First-principles data

RaAuF<sub>6</sub> [P-1] by r2SCAN => electron density-of-states effective mass 21 m_e, N<sub>C</sub> (300 K) 2.5e+21 per cm³, spacing of the two lowest conduction bands in the spin channel of the CBM 0.00 eV, effective hole mass 44 m_e, hole DOS mass m<sub>dh</sub> 23 m_e, valence band effective density of states N<sub>v</sub> at 300 K 2.7e+21 per cm³
YSc<sub>5</sub>Cu<sub>6</sub> [Immm] by r2SCAN => yttrium 4d occupation number per atom 2.5, mean energy of the filled yttrium 4d states measured from the Fermi level -2.07 eV, scandium 3d occupation number per atom 1.9, mean energy of the filled scandium 3d states measured from the Fermi level -1.87 eV, copper 3d occupation number per atom 9.7, mean energy of the filled copper 3d states measured from the Fermi level -3.33 eV
Rb<sub>2</sub>MgU<sub>2</sub>Se<sub>6</sub> [C2/m] by r2SCAN+rVV10 => current spin polarisation P 100 %
Cs<sub>3</sub>Ag<sub>2</sub>Br<sub>2</sub>Cl<sub>3</sub> [I4/mmm] by r2SCAN+rVV10 => energy offset between the first and second valence bands 0.00 eV
KLiHgBr<sub>4</sub> [P2<sub>1</sub>/m] by r2SCAN+rVV10 => distance between the nearest lithium and bromine atoms 2.47 Å, distance between the nearest mercury and bromine atoms 2.55 Å, distance between the nearest potassium and bromine atoms 3.31 Å
Rb<sub>2</sub>Zn<sub>2</sub>F<sub>7</sub> [Cmmm] by r2SCAN => net spin moment 0.00 Bohr magnetons per atom
Sc<sub>3</sub>Sb<sub>2</sub>S [P-3m1] by r2SCAN => enthalpy of formation -1.40 eV per atom
SrAu2GaSn [P4/nmm] by r2SCAN => reflectivity (450 nm) 51 %, reflectivity (550 nm) 65 %, reflectivity (633 nm) 67 %, reflectivity (650 nm) 66 %